{"compound": "TaIr₅", "space_group": "No. 65", "method": "SevenNet-0 (machine-learned potential)", "incompressibility [GPa]": 338}
{"compound": "Ti₃SnN₂", "space_group": "No. 194", "method": "DFT (PBEsol)", "incompressibility [GPa]": 178}
{"compound": "Pt5Ge", "space_group": "C2/m", "method": "PET-OMat-S (machine-learned potential)", "incompressibility [GPa]": 212}
{"compound": "ordered GaSbSe₀.₅S₀.₅Te₂", "space_group": "No. 10", "method": "rVV10", "incompressibility [GPa]": 35}